Cd3Zn2TeSe4 [Imm2] by r²SCAN+rVV10 => density 5.64 g/cm³, energy above competing phases 29 meV/atom, cohesive energy 2.76 eV/atom
natroxalate (Na2C2O4) by r²SCAN+rVV10 => density 2.46 g/cm³, energy above competing phases 20 meV/atom, cohesive energy 5.30 eV/atom